Simulation summary

When an O atom (bonded to 1 In and 3 Zn; 3.41 Å from the defect) at an O vacancy holding two H (charge 0; as two H on metals; the missing O was bonded to 3 In and 1 Zn; nearest metals In at 2.0 Å, In at 2.5 Å, Zn at 2.5 Å, In at 2.7 Å and In at 2.8 Å) in non-crystalline In–Ga–Zn oxide with [In]:[Ga]:[Zn] = 5:1:3 is calculated with r2SCAN (remark: such values missed their lab check; a learned potential made the glass; includes a lasting rearrangement of the glass), the ¹⁷O C_Q is 3.00 MHz and the asymmetry η_Q of the quadrupole coupling tensor is 0.38.
We ran LAK on r2SCAN geometries on an O atom (bonded to 4 Zn at 1.95 to 2.02 Å) in amorphous InGaZnO₄ quenched at 270 K/ps (defect-free, quenched sample 3) (remark: such values missed their lab check; a learned potential made the glass) and found that its ¹⁷O C_Q is 2.00 MHz.
When an O atom (bonded to 2 Ga and 1 Zn; 3.06 Å from the defect) at interstitial H (charge +1; as a hydroxyl; nearest metals Ga at 2.3 Å, Zn at 2.4 Å, Ga at 3.3 Å, Zn at 3.3 Å and Zn at 3.4 Å) in non-crystalline In–Ga–Zn oxide with [In]:[Ga]:[Zn] = 1:3:2 is calculated with LAK on r2SCAN geometries (remark: such values missed their lab check; a learned potential made the glass), the ¹⁷O C_Q is 5.43 MHz.
We ran HSE06 on r2SCAN geometries on an O atom (bonded to 1 In, 1 Ga and 2 Zn; 2.82 Å from the defect) at interstitial H (charge -1; as H on metal; nearest metals Zn at 1.7 Å, Ga at 1.8 Å, In at 2.6 Å, Ga at 3.2 Å and Zn at 3.2 Å) in non-crystalline In–Ga–Zn oxide with [In]:[Ga]:[Zn] = 3:1:2 (remark: such values missed their lab check; a learned potential made the glass; usually not the lowest form at this charge; the sign means little, as η is near 1) and found that its ¹⁷O C_Q is -2.67 MHz.
We ran LAK on r2SCAN geometries on an O atom (neighbours Ga at 1.90 Å (which has 3 O), Ga at 1.90 Å (4 O), Zn at 2.01 Å (4 O); 2.37 Å from the defect) at an O vacancy (charge 0; the missing O was bonded to 1 Ga and 3 Zn; nearest metals Zn at 2.1 Å, Zn at 2.1 Å, Zn at 2.5 Å, Ga at 2.6 Å and Ga at 3.1 Å) in non-crystalline In–Ga–Zn oxide with [In]:[Ga]:[Zn] = 1:3:6 (remark: such values missed their lab check; a learned potential made the glass) and found that its ¹⁷O C_Q is 4.79 MHz and its asymmetry η_Q of the quadrupole coupling tensor is 0.49.
We ran r2SCAN on an O atom (bonded to 2 In and 1 Ga at 1.85 to 2.23 Å) in non-crystalline In–Ga–Zn oxide with [In]:[Ga]:[Zn] = 10:1:1 (defect-free, quenched sample 3) (remark: such values missed their lab check; a learned potential made the glass) and found that its ¹⁷O C_Q is 3.66 MHz and its asymmetry η_Q of the quadrupole coupling tensor is 0.70.
When an O atom (bonded to 1 In, 1 Ga and 1 Zn at 1.88 to 2.13 Å) in non-crystalline In–Ga–Zn oxide with [In]:[Ga]:[Zn] = 1:4:1 (defect-free, quenched sample 2) is calculated with HSE06 on r2SCAN geometries (remark: such values missed their lab check; a learned potential made the glass), the ¹⁷O C_Q is 2.67 MHz.
We ran LAK on r2SCAN geometries on an O atom (bonded to 2 In and 2 Zn at 1.95 to 2.23 Å) in amorphous In-Zn oxide (In:Zn = 1:1) (defect-free, quenched sample 1) (remark: such values missed their lab check; a learned potential made the glass) and found that its ¹⁷O C_Q is -1.84 MHz.
We ran LAK on r2SCAN geometries on an O atom (bonded to 2 In and 1 Ga; 2.80 Å from the defect) at interstitial H (charge -1; as a hydroxyl; nearest metals Ga at 2.4 Å, In at 2.4 Å, Ga at 2.4 Å, In at 2.7 Å and Ga at 2.7 Å) in amorphous In-Ga oxide (In:Ga = 2:1) (remark: such values missed their lab check; a learned potential made the glass; the structure isn't a minimum in HSE06; metals trap two of the electrons, and in HSE06 such forms are almost never as stable as charge +1) and found that its ¹⁷O C_Q is 3.35 MHz.
When an O atom (bonded to 2 In and 1 Ga; 3.12 Å from the defect) at an O vacancy (charge +2; the missing O was bonded to 3 In; nearest metals In at 2.3 Å, In at 2.5 Å, In at 2.6 Å, In at 2.6 Å and Ga at 3.5 Å) in In-Ga-O in the amorphous phase (In:Ga at. ratio 3:1) is calculated with HSE06 on r2SCAN geometries (remark: such values missed their lab check; a learned potential made the glass; the sign means little, as η is near 1), the ¹⁷O C_Q is 4.94 MHz.
When an O atom (bonded to 2 In and 1 Zn at 1.92 to 2.08 Å) in non-crystalline In–Ga–Zn oxide with [In]:[Ga]:[Zn] = 2:2:1 (defect-free, quenched sample 4) is calculated with r2SCAN with semicore states (remark: such values missed their lab check; a learned potential made the glass), the ¹⁷O C_Q is 4.72 MHz.
We ran r2SCAN on an O atom (bonded to 1 In and 2 Zn; 3.96 Å from the defect) at an O vacancy (charge +2; the missing O was bonded to 3 In; nearest metals In at 2.1 Å, In at 2.3 Å, In at 2.9 Å, Zn at 2.9 Å and Zn at 3.1 Å) in amorphous In-Zn oxide (In:Zn = 1:5) (remark: such values missed their lab check; a learned potential made the glass; includes a lasting rearrangement of the glass) and found that its ¹⁷O C_Q is 4.02 MHz and its asymmetry η_Q of the quadrupole coupling tensor is 0.89.
When an O atom (bonded to 1 In and 2 Ga; 3.27 Å from the defect) at an O vacancy (charge 0; the missing O was bonded to 1 In, 1 Ga and 1 Zn; nearest metals Ga at 1.5 Å, Zn at 1.6 Å, In at 2.1 Å, In at 3.2 Å and In at 3.4 Å) in non-crystalline In–Ga–Zn oxide with [In]:[Ga]:[Zn] = 4:2:3 is calculated with HSE06 on r2SCAN geometries (remark: such values missed their lab check; a learned potential made the glass), the ¹⁷O C_Q is -5.02 MHz.
We ran r2SCAN with semicore states on an O atom (bonded to 4 In at 2.15 to 2.47 Å) in non-crystalline In–Ga–Zn oxide with [In]:[Ga]:[Zn] = 2:1:1 (defect-free, quenched sample 7) (remark: such values missed their lab check; a learned potential made the glass) and found that its ¹⁷O C_Q is -1.50 MHz.
When an O atom (bonded to 3 In at 2.03 to 2.13 Å) in non-crystalline In–Ga–Zn oxide with [In]:[Ga]:[Zn] = 1:1:2 (defect-free, quenched sample 1) is calculated with HSE06 on r2SCAN geometries (remark: such values missed their lab check; a learned potential made the glass), the ¹⁷O C_Q is 6.08 MHz.
We ran r2SCAN on an O atom (bonded to 2 In and 2 Zn; 2.94 Å from the defect) at an O vacancy (charge +2; the missing O was bonded to 2 In and 2 Zn; nearest metals In at 2.2 Å, Zn at 2.5 Å, Zn at 2.5 Å, In at 2.7 Å and In at 3.2 Å) in In-Zn-O in the amorphous phase (In:Zn at. ratio 1:3) (remark: such values missed their lab check; a learned potential made the glass) and found that its ¹⁷O C_Q is -3.16 MHz and its asymmetry η_Q of the quadrupole coupling tensor is 0.81.
We ran r2SCAN on an O atom (bonded to 1 In and 2 Ga; 2.57 Å from the defect) at interstitial H (charge +1; as a hydroxyl; nearest metals Ga at 2.4 Å, In at 2.6 Å, Ga at 2.9 Å, In at 3.0 Å and In at 3.2 Å) in amorphous In-Ga oxide (In:Ga = 1:1) (remark: such values missed their lab check; a learned potential made the glass) and found that its ¹⁷O C_Q is 5.64 MHz and its asymmetry η_Q of the quadrupole coupling tensor is 0.26.
When an O atom (bonded to 1 In and 2 Ga at 1.82 to 2.10 Å) in In-Ga-O in the amorphous phase (In:Ga at. ratio 1:5) (defect-free, quenched sample 1) is calculated with HSE06 on r2SCAN geometries (remark: such values missed their lab check; a learned potential made the glass), the ¹⁷O C_Q is 5.03 MHz.
We ran LAK on r2SCAN geometries on an O atom (bonded to 1 In and 2 Ga at 1.85 to 2.14 Å) (the higher in coupling of 2 such) in non-crystalline In–Ga–Zn oxide with [In]:[Ga]:[Zn] = 2:3:1 (defect-free, quenched sample 2) (remark: such values missed their lab check; a learned potential made the glass) and found that its ¹⁷O C_Q is 5.59 MHz.
We ran r2SCAN on an O atom (bonded to 3 In and 1 Zn; 3.12 Å from the defect) at interstitial H (charge -1; as H on metal; nearest metals In at 1.8 Å, In at 2.0 Å, In at 2.9 Å, In at 3.0 Å and Ga at 3.0 Å) in non-crystalline In–Ga–Zn oxide with [In]:[Ga]:[Zn] = 4:1:1 (remark: such values missed their lab check; a learned potential made the glass; usually not the lowest form at this charge) and found that its ¹⁷O C_Q is 2.76 MHz and its asymmetry η_Q of the quadrupole coupling tensor is 0.34.